AM05 predicts that C3 Si4 Sn3 (R3m) (remark: doubtful: it includes the strain energy of another functional's geometry) has an E_f of 0.6 eV atom⁻¹.
PBEsol predicts that Cd2 Mg2 S1 Se5 Zn2 (C2) (remark: doubtful) has an ε(0) of 9.